HfO2 (amorphous, 6.7 surface F per nm²), surface Hf atom (bonded to 5 F and 2 O; 1.7 Å below the adsorbate-free surface's top heavy atom) beside reacted XeF2 (split into Xe (with no bond to the surface) and 2 × F (on Hf)), θ = 0.84 nm⁻² | r2SCAN ΔSCF on r2SCAN+rVV10 geometries (remark: its lab check passed, but had no case like this; one small patch, and a learned potential made the glass; the surface is metastable, as it has a lower form; its calibration, in a metal, may not carry over; other products may be lower; less sure for a transition metal in a compound) | core-level Hf 4f7/2 binding energy (from the vacuum level of the adsorbate-free surface, calibrated to one measured line): 24.02 eV